| compound | symmetry | system | method | remark | result |
|---|---|---|---|---|---|
| GaAl5N6 | P3m1 | C_{N} (site 5 of 6), 16.7% C | WC | doubtful | total spin moment ms of the cell 0.208 Bohr magnetons; largest on-site spin moment 0.105 Bohr magnetons |
| Ga5AlP6 | Pmm2 | neutral Al_{P} (site 2 of 4), 24-atom cell | DFT (PBEsol) | doubtful | total spin moment ms of the cell 0.423 Bohr magnetons; largest on-site spin moment 0.057 Bohr magnetons |
| dimagnesium silicide (Mg2Si) | Fm-3m | Se_{Si}, 1 in 16 | PBEsol+D3(BJ) | doubtful | total spin moment ms of the cell 0.001 Bohr magnetons |
| NbAs2 | C2/m | Cr substituting for Nb, 6.25% Cr | DFT (PBEsol) | doubtful | total spin moment ms of the cell 0.238 Bohr magnetons; largest on-site spin moment 0.162 Bohr magnetons |
| distrontium diphosphate (Sr2P2O7) | C2/m | Sn_{P}, 25% Sn | DFT-LDA | - | total spin moment ms of the cell 0.999 Bohr magnetons; largest on-site spin moment 0.171 Bohr magnetons |
| lithium aluminum diselenide (LiAlSe2) | I-42d | Ge_{Al}, 10% Ge | mTASK | - | total spin moment ms of the cell 0.983 Bohr magnetons; largest on-site spin moment 0.203 Bohr magnetons |
| RuCoCu2 | P4/mmm | Pd_{Ru}, 1 in 9 | vdW-DF-cx | doubtful | total spin moment ms of the cell 18.27 Bohr magnetons |
| InGaSe2 | P-6m2 | Sn_{Ga} (next to 1 In and 3 Se), 1 in 12 | r2SCAN+D3(BJ) | doubtful | total spin moment ms of the cell 0.333 Bohr magnetons; largest on-site spin moment 0.054 Bohr magnetons |
| Sc2CoSnO6 | R3 | S_{O} (site 1 of 2), 1 in 24 | DFT (PBEsol) | - | total spin moment ms of the cell 12 Bohr magnetons; largest on-site spin moment 2.521 Bohr magnetons |
| Cs2KRhF6 | Fm-3m | neutral V_{Cs}, 40-atom cell | HSE06 hybrid DFT | - | total spin moment ms of the cell 1 Bohr magnetons |
| Ag5SbS4 | Cmc21 | Ti substituting for Sb, 1 in 4 | DFT (PBEsol) | - | total spin moment ms of the cell 1 Bohr magnetons; largest on-site spin moment 0.487 Bohr magnetons |
| Ca2GeO4 | Fddd | Sb substituting for Ge, 1 in 6 | r2SCAN meta-GGA | - | total spin moment ms of the cell 1 Bohr magnetons; largest on-site spin moment 0.144 Bohr magnetons |
| TlGaF6 | R-3 | Si_{Ga}, 1 in 4 | DFT (PBEsol) | doubtful | total spin moment ms of the cell 0.362 Bohr magnetons; largest on-site spin moment 0.026 Bohr magnetons |
| MnHfAs2 | P-3m1 | neutral C interstitial, 32-atom cell | r2SCAN+rVV10 | doubtful | total spin moment ms of the cell 32.48 Bohr magnetons |
| LiMgInO3 | Imm2 | N_{O} (site 3 of 3), 1 in 15 | WC | - | total spin moment ms of the cell 1 Bohr magnetons; largest on-site spin moment 0.679 Bohr magnetons |
| Cd4Al6O12S | I-43m | neutral Al vacancy, 46-atom cell | r2SCAN meta-GGA | - | total spin moment ms of the cell 3 Bohr magnetons; largest on-site spin moment 0.600 Bohr magnetons |